Ca3Zn3BiSb2H3 (R3)
functional: DFT (PBEsol)
longitudinal sound speed in the polycrystalline material: 4.034 km/s
v_t (polycrystal): 2.352 km/s
Debye temperature Θ_D from the average sound velocity: 289.8 K